Computed values

Crystal  Space group  Case  Theory  Result  lab value
V$_{3}$Al  P4/mmm, No. 123  -  DFT (r2SCAN)  volumetric mass density 5.24 g/cm3; energy relative to competing phases 34 meV atom⁻¹; cohesive energy per atom 4.65 eV/atom; DOS at the Fermi level 0.10 per eV per atom  -
Ta2VO3  Imma  -  DFT (PBE)  volumetric mass density 10.73 g/cm3; energy relative to competing phases 49 meV atom⁻¹; cohesive energy per atom 7.14 eV/atom; DOS at the Fermi level 0.69 per eV per atom  -
Ti$_{2}$VC$_{2}$  C2/m, No. 12  -  DFT (r2SCAN)  volumetric mass density 4.96 g/cm3; energy relative to competing phases 26 meV atom⁻¹; cohesive energy per atom 6.66 eV/atom; DOS at the Fermi level 0.36 per eV per atom  -
NbAlB  Cmcm, No. 63  -  DFT (PBE)  volumetric mass density 5.67 g/cm3; energy relative to competing phases 80 meV atom⁻¹; cohesive energy per atom 6.10 eV/atom; DOS at the Fermi level 0.43 per eV per atom  -
C1b MnAuSn  -  -  DFT (r2SCAN)  volumetric mass density 9.64 g/cm3; energy relative to competing phases -28 meV atom⁻¹; cohesive energy per atom 3.56 eV/atom; DOS at the Fermi level 0.28 per eV per atom  -
AcPtH$_{5}$  P2$_{1}$, No. 4  -  DFT (r2SCAN)  volumetric mass density 8.77 g/cm3; energy relative to competing phases 22 meV atom⁻¹; cohesive energy per atom 3.53 eV/atom  -
Ba2LuNbO6  Fm-3m  -  DFT (r2SCAN)  volumetric mass density 7.19 g/cm3; energy relative to competing phases -85 meV atom⁻¹; cohesive energy per atom 6.60 eV/atom  -
Cu$_{2}$As$_{2}$Te$_{3}$I$_{2}$  P$\bar{3}$m1, No. 164  -  r2SCAN+rVV10  volumetric mass density 6.09 g/cm3; energy relative to competing phases 45 meV atom⁻¹; cohesive energy per atom 2.83 eV/atom  -
CuNiO$_{2}$  P6$_{3}$/mmc, No. 194  -  DFT (r2SCAN)  volumetric mass density 6.21 g/cm3; energy relative to competing phases 25 meV atom⁻¹; cohesive energy per atom 4.50 eV/atom; DOS at the Fermi level 0.43 per eV per atom  -
BaPbP$_{2}$Se$_{6}$  Pc, No. 7  -  r2SCAN+rVV10  volumetric mass density 5.32 g/cm3; energy relative to competing phases 7 meV atom⁻¹; cohesive energy per atom 3.67 eV/atom  -
Mn(PF6)F  Imma  -  r2SCAN+U  volumetric mass density 2.90 g/cm3; energy relative to competing phases 14 meV atom⁻¹  -
MnI$_{2}$  P4$_{2}$/nmc, No. 137  -  r2SCAN+U+rVV10  volumetric mass density 4.41 g/cm3  MnI2 (CdI2 type, P-3m1): density = 5.01 g/cm³ (from X-ray lattice parameters, X-ray diffraction)
AgCr3O8  C2/m  -  r2SCAN+U  volumetric mass density 4.07 g/cm3; energy relative to competing phases -17 meV atom⁻¹  -
Na$_{5}$AlO$_{4}$  C2/c, No. 15  -  DFT (PBE)  volumetric mass density 2.48 g/cm3; energy relative to competing phases 21 meV atom⁻¹; cohesive energy per atom 3.90 eV/atom  -
ordered Cs$_{0.5}$Rb$_{1.5}$HgF$_{2}$  P4mm, No. 99  -  DFT (r2SCAN)  volumetric mass density 5.55 g/cm3; energy relative to competing phases 51 meV atom⁻¹; cohesive energy per atom 2.98 eV/atom  -
COS  R3m  -  r2SCAN+D4  volumetric mass density 1.58 g/cm3  -
Ca$_{2}$La$_{2}$S$_{5}$  C2/m, No. 12  -  DFT (PBE)  volumetric mass density 3.39 g/cm3; energy relative to competing phases 89 meV atom⁻¹; cohesive energy per atom 5.17 eV/atom  -
Sr2CuO2I  R-3m  -  r2SCAN+rVV10  volumetric mass density 4.67 g/cm3; energy relative to competing phases 35 meV atom⁻¹; cohesive energy per atom 4.69 eV/atom  -
Ce$_{2}$Co$_{15}$Ga$_{2}$  R$\bar{3}$m, No. 166  -  DFT (r2SCAN)  volumetric mass density 8.74 g/cm3; energy relative to competing phases 94 meV atom⁻¹; cohesive energy per atom 4.52 eV/atom; DOS at the Fermi level 0.71 per eV per atom  -
Li2Ni4TeO8  I4/mmm  -  r2SCAN+U  volumetric mass density 5.63 g/cm3; energy relative to competing phases 57 meV atom⁻¹  -
RbPF$_{6}$  R$\bar{3}$, No. 148  -  r2SCAN+rVV10  volumetric mass density 3.54 g/cm3; energy relative to competing phases -224 meV atom⁻¹; cohesive energy per atom 4.29 eV/atom  -
CsPd$_{2}$P$_{2}$  Cmcm, No. 63  nonmagnetic calculation  r2SCAN+rVV10  volumetric mass density 5.57 g/cm3; cohesive energy per atom 3.95 eV/atom; DOS at the Fermi level 0.279 per eV per atom  -
Rb$_{2}$CaTa$_{2}$O$_{7}$  I4/mmm, No. 139  -  r2SCAN+rVV10  volumetric mass density 6.48 g/cm3; energy relative to competing phases -19 meV atom⁻¹; cohesive energy per atom 6.37 eV/atom  -
CsCl-type IrGa  Pm$\bar{3}$m, No. 221  -  DFT (PBE)  volumetric mass density 15.23 g/cm3; energy relative to competing phases 4 meV atom⁻¹; cohesive energy per atom 5.34 eV/atom; DOS at the Fermi level 0.29 per eV per atom  -